{"compound": "low-density a-InGaZnO4 (ρ = 5.53 g/cm³)", "system": "Zn atom (bonded to 4 O; 3.79 Å from the defect) at an O vacancy (charge 0; the missing O was bonded to 2 In and 1 Ga; nearest metals Ga at 1.2 Å, In at 1.8 Å, In at 2.6 Å, Ga at 3.3 Å and Zn at 3.6 Å)", "method": "DFT (r2SCAN)", "remark": "such values missed their lab check; a learned potential made the glass", "⁶⁷Zn C_Q [MHz]": 23.9, "quadrupole asymmetry parameter η": 0.15}